DFT results

RbLaCl4 [Pnma] / r²SCAN+rVV10 / E above hull 0.0 meV per atom / cohesive energy per atom 4.43 eV atom⁻¹ / density 3.71 g cm⁻³